At the PBEsol + Kubo-Greenwood level, Al lattice sites left vacant at random in hexagonal Ti3Al (#194) (25% of Al sites, equivalent to 6.2 per 100 total lattice sites, no thermal vibrations, isotropic average) (remark: unreliable and perhaps mostly an artifact, as the method gives even the perfect crystal a sizable resistivity; the host has few or slow carriers, so it may be off severalfold; the lattice partly rebuilt itself on relaxing; a cell changed shape, which a film might not allow; not fully relaxed) shows a ρ_res of 153 micro-ohm cm and a ρ_res/c (c = defect concentration) of 24 μΩ cm per % of sites.
At the DD-RSH-CAM level, Pb on the Cd site in cubic Mg3CdTe4 (#215) (chemically ordered alloy) shows a free-to-bound emission linewidth at room temperature (electron capture in charge state +1) of 0.30 eV.
According to r2SCAN+rVV10, the band of the rock of CH3 bonded to Si (mixed with the antisymmetric Si-C stretch of CH3 bonded to Si; the 3rd highest in wavenumber of 3 such; 2 modes per cell) at the reacting site before the step O-SiMe3* + Si2Cl6 → O-Si(SiCl3)Cl2* + SiMe3Cl (earlier: SiMe3(NMe2) binds at O-H and loses NMe2 as HNMe2; SiCl3 = trichlorosilyl) on α-cristobalite SiO2(101) with 4.9 single silanols per nm² (1.6 nm² cell) (remark: such values missed their lab check in r2SCAN+rVV10; less sure, as it couples to atoms that were held) has a minimum harmonic wavenumber among the band's modes of 665 cm-1 and an ω_harm (highest mode of the band) of 694 cm-1.
According to r2SCAN+rVV10, an unsaturated As bond with As, Ga and In back-bonds, one each, near the interface of Al2O3 on As-terminated In0.5Ga0.5As(001) (1.3 Å into the In0.5Ga0.5As from interface 1, the upper As-terminated (001) face of In0.5Ga0.5As against Al2O3, total charge 0, reaction: As-H + HCl → As-Cl + H2) (remark: one path at one site in one model; not checked against measurements) has a reaction energy from isolated reactants to isolated products of -0.19 eV.
According to HSE06, a vacancy–Ga defect pair (v_{O}–Ga_{Ti}) in rutile TiO2 (charge +2, spin 1/2, about C1 symmetry, nucleus: O with 2 Ti at 1.91 to 2.00 Å and 1 Ga at 1.96 Å, 2.67 Å from the atom with the most spin) has an isotropic hyperfine interaction with the oxygen-17 nucleus of -4.11 MHz, a uniaxial hyperfine constant b of the oxygen-17 nucleus (A∥ = a + 2b) of -4.31 MHz, a ¹⁷O quadrupole coupling constant of -3.27 MHz, an asymmetry parameter η of 0.61, a N↑ − N↓ in the atom's Voronoi cell of 0.022 electrons and a site-projected net spin of s character (PAW sphere) of 0.001 electrons.
At the r²SCAN level, Al at the Rh(111)/TiN(001) coincidence interface (solute at the most open of the Rh sites, 1.00 nm² of interface per solute, matching 16:11 surface unit cells, rotated 4.3°, TiN at 2.4% and -0.8% strain) (remark: not checked against measurements; an idealized interface, with no sites tried inside the TiN) shows an E_seg vs. substitutional solute in bulk Rh (E_seg < 0: segregation favored) of -0.07 eV.
At the r2SCAN+rVV10 level, CH4 on the bare Si(111) (2×2) adatom–rest-atom surface (undissociated, 0.65 molecules/nm²) shows a deformation energy of the substrate of 0.00 eV, an E_def(adsorbate) of 0.00 eV, an adsorbate-surface interaction energy E_int at the adsorbed geometry of -0.19 eV, an Ec^nl contribution to E_ads of -0.11 eV, a ΔE_ZPE on adsorption of 0.02 eV and a maximum harmonic frequency of the adsorbate of 3139 cm-1.
At the PBEsol on r2SCAN+rVV10 geometries level, a short-circuited Pt(111)/wurtzite Al0.67Sc0.33N(0001)/Pt(111) capacitor (8 cation planes thick, ordered alloy with zigzag chains of the rarer cation, fcc Pt strained to fit the film, abrupt single-domain model, polarized from bottom to top, with one N vacancy in the layer of cation plane 5 from the bottom, one per 55 Å², neutral cell) (remark: not checked against measurements) shows an uncorrected E_vac relative to N2 at 0 K of 3.58 eV.
According to rev-vdW-DF2, HCO adsorbed on Mo(321) with an Br precoverage of 6.3 nm⁻² (in-plane cell area 1.11 nm²) (remark: this method missed its lab check on clean surfaces) has an E_form (ref. CH4(g), H2O(g), H2(g)) of 0.82 eV and a change in adsorption energy relative to the clean surface (positive = weaker binding) of 0.64 eV.
At the CCSD(T)//ωB97X-D3(BJ) level, the gas-phase dissociative electron attachment e⁻ + AlMe2(CH2SiMe3) → AlMe(CH2SiMe3)⁻ + CH3 (remark: not checked against measurements) shows a thermochemical reaction threshold ΔE(0 K) of 2.39 eV.
At the r²SCAN level, an O atom (neighbours Ga at 1.83 Å (which has 4 O), Zn at 1.88 Å (2 O), In at 2.14 Å (5 O); 2.95 Å from the defect) at an O vacancy holding one H (charge 0; as H on metal; the missing O was bonded to 2 In, 1 Ga and 1 Zn; nearest metals Zn at 1.7 Å, Ga at 1.9 Å, In at 2.3 Å, In at 2.6 Å and In at 3.9 Å) in amorphous InGaZnO4 with a low mass density of 5.24 g cm⁻³ (remark: not checked against measurements; a learned potential made the glass; this form is never the stable one in HSE06) shows a ¹⁷O a_iso of -11.2 MHz, a smallest-magnitude principal value of the ¹⁷O hyperfine tensor of -4.9 MHz, a ¹⁷O hyperfine coupling Ayy (intermediate-magnitude principal value) of -5.1 MHz and a principal value of A(¹⁷O) with the largest magnitude of -23.6 MHz.
At the LAK on r2SCAN geometries level, an O atom (bonded to 4 In; to 3 In without the defect; 2.96 Å from the defect) at an O vacancy (charge 0; the missing O was bonded to 2 In and 2 Zn; nearest metals In at 1.6 Å, In at 1.8 Å, Zn at 2.3 Å, Zn at 2.5 Å and Zn at 3.2 Å) in amorphous InGaZnO_x (In/Ga/Zn molar ratio 3/1/1) (remark: such values missed their lab check; a learned potential made the glass; includes a lasting rearrangement of the glass) shows a nuclear quadrupole coupling constant C_Q of ¹⁷O of 3.66 MHz.